First-principles data

ScInS3 [Cmc21] by r2SCAN + SOC -> S_undoped(900 K) 264 μV/K
monolayer BiClTe stacked on monolayer WSi2N4 by HSE06 with a spin-orbit shift -> calculated energy gap of WSi2N4 2.730 eV, calculated energy gap of BiClTe 1.337 eV
Ta3N5(023) [Cmcm]/Bi2O2Se(101) [I4/mmm] stack by r2SCAN+rVV10 with HSE06 band edges -> conduction band offset Ec(Ta3N5) − Ec(Bi2O2Se) 1.10 eV
SbTe [P-3m1], holes by r2SCAN + SOC (remark: The undoped crystal's own electrons and holes change the coefficient by 10 μV/K or more up to 10¹⁹ per cm³ at 300 K, up to 10²⁰ at 600 K and up to 10²⁰ at 900 K, and the second set's often at heavier doping and lower temperature too. Those values hang on the overlap, and on giving electrons and holes the same relaxation time. r2SCAN can close a real gap. HSE06 gives these bands no gap) -> maximum power factor per unit relaxation time (PF/τ) at 300 K 5.5 ×10¹⁰ W/(m K² s), maximum power factor per unit relaxation time (PF/τ) at 600 K 9.1 ×10¹⁰ W/(m K² s)
CuNb3O8 [P21/c], H interstitial by hybrid DFT (HSE06) (remark: further charges may be stable) -> charge-state transition level (+/0) referenced to the VBM 1.29 eV, charge-state transition level (+/0) under the CBM 0.48 eV
Ta3Mn4Al [P4/mmm] by r2SCAN + SOC -> Al orbital moment for magnetization along the c axis -0.004 μ_B, orbital magnetic moment of aluminum with spins along the a axis -0.005 μ_B
CoPd2Te4 [C2/m] by DFT (r2SCAN) -> single-crystal elastic constant C25 5.1 GPa, single-crystal elastic constant C35 1.8 GPa
Mn2SiB2 [Cmmm] by DFT (r2SCAN) -> minimum unscreened plasma energy over polarizations 2.60 eV, position of the lowest plasmon resonance 23.68 eV, hyperbolic window width 0.00 eV
LiPuIr [P4/nmm] by DFT (r2SCAN) -> principal component of the electric field gradient at the iridium site -25.2 ×10²¹ V/m², iridium electric field gradient (EFG) asymmetry parameter 0.09, magnitude of the Ir quadrupole coupling constant 498 MHz, highest-frequency Ir NQR line 249 MHz
fergusonite LaNbO4, substitutional Ti on the Nb site, in the growth that favours it most by r2SCAN with HSE06 band edges -> defect formation enthalpy with the Fermi energy at midgap 0.21 eV
IrPt2 [P-3m1], 193Ir Mössbauer spectrum by DFT (r2SCAN) -> electric quadrupole splitting at the iridium nucleus 0.27 mm/s, principal component of the electric field gradient at the iridium site 1.74 ×10²¹ V/m², iridium electric field gradient (EFG) asymmetry parameter 0.00
Ni5PtAl2 [Pbam] by r2SCAN + SOC -> MAE per unit volume 0.096 MJ/m³, magnetocrystalline anisotropy (MCA) 0.011 meV per magnetic atom